DFT results

* Ta3Nb4 [No. 139]: r2SCAN+D3(BJ) volume 17.8 Å³ per atom